DFT (r2SCAN) run on TaNb6W3 (110) (P21/m) finished: surface energy = 2.92 J m-2
r2SCAN+rVV10 with HSE06 band edges run on P4/mmm BaNb7O9(001) on Fm-3m SrS(100) (remark: this method failed a lab check: a barrier's change between two metals on one substrate) finished: electron barrier height = 1.55 eV, hole barrier height = 1.87 eV